First-principles data

When hexagonal Al3 C1 Zr5 (space group P6<sub>3</sub>/mcm, No. 193) is calculated with r2SCAN meta-GGA (remark: metallic, and in good metals electrons carry most of the heat), the Wiedemann–Franz electronic thermal conductivity at 300 K is 7.1 W m-1 K-1, the bulk/shear modulus ratio is 1.59, the longitudinal wave velocity is 6.09 km/s, the transverse wave speed c<sub>T</sub> is 3.56 km/s, the average acoustic velocity is 3.95 km/s, the Debye temp. is 442 K and the κ<sub>min</sub> is 1.0 W m-1 K-1. When orthorhombic Ag4 Al1 Mg1 (space group Amm2, No. 38) is calculated with r2SCAN meta-GGA (remark: metallic, and in good metals electrons carry most of the heat), the Wiedemann–Franz electronic thermal conductivity at 300 K is 120 W m-1 K-1, the bulk/shear modulus ratio is 3.65, the longitudinal wave velocity is 4.04 km/s, the transverse wave speed c<sub>T</sub> is 1.81 km/s, the average acoustic velocity is 2.04 km/s, the Debye temp. is 236 K and the κ<sub>min</sub> is 0.64 W m-1 K-1. When tetragonal Ca1 Cu2 Zn2 (space group I4/mmm, No. 139) is calculated with r2SCAN meta-GGA (remark: metallic, and in good metals electrons carry most of the heat), the Wiedemann–Franz electronic thermal conductivity at 300 K is 69 W m-1 K-1, the bulk/shear modulus ratio is 3.40, the longitudinal wave velocity is 4.23 km/s, the transverse wave speed c<sub>T</sub> is 1.95 km/s, the average acoustic velocity is 2.19 km/s, the Debye temp. is 253 K and the κ<sub>min</sub> is 0.68 W m-1 K-1. We ran r2SCAN meta-GGA on TaNb2W3 (space group P4/mmm) (remark: metallic, and in good metals electrons carry most of the heat) and found that its Wiedemann–Franz electronic thermal conductivity at 300 K is 120 W m-1 K-1, its bulk/shear modulus ratio is 3.32, its longitudinal wave velocity is 4.78 km/s, its transverse wave speed c<sub>T</sub> is 2.22 km/s, its average acoustic velocity is 2.50 km/s, its Debye temp. is 290 K and its κ<sub>min</sub> is 0.78 W m-1 K-1.